Calculated properties

Q: What does PBE give for Ag₂CuAl₂ in No. 71?
A: The volume per atom is 15.9 Å³ per atom.

Q: What does r2SCAN+D3(BJ) give for an aluminum-for-silicon substitution (AlSi) (site 2 of 2) in Ge₃Si₃N₈ in No. 5 (sublattice concentration 1/6)?
A: The calculated largest E_g near the Fermi energy is 2.887 eV and the calculated HOMO-LUMO gap is 0.000 eV.

Task: estimate the PBEsol result for a rutile germanium dioxide(101) slab (slab thickness = 4.8 Å).
Answer: E_surf 1.03 J/m^2

Task: estimate the SevenNet-0 (machine-learned potential) result for chalcopyrite magnesium silicon arsenide.
Answer: E_f -0.32 eV per atom